Q: What does r²SCAN give for an O atom (bonded to 3 In, 1 Ga and 1 Zn; to 2 In, 1 Ga and 1 Zn without the defect; 3.92 Å from the defect) at interstitial H (charge -1; as a hydroxyl; nearest metals Zn at 2.6 Å, Ga at 2.7 Å, In at 2.7 Å, Zn at 2.8 Å and Ga at 2.8 Å) in amorphous InGaZnO4 (remark: not checked against measurements; a learned potential made the glass; metals trap two of the electrons, and in HSE06 such forms are almost never as stable as charge +1; without the cell's charged background, about 0.2 eV higher per unit of positive charge; with the core hole its sign may differ)?
A: The initial-state oxygen 1s core-electron binding energy minus its mean value in the film without defects is 0.05 eV and the initial-state O 1s core-level shift (CLS) from the same atom's binding energy in the pristine structure is 0.13 eV.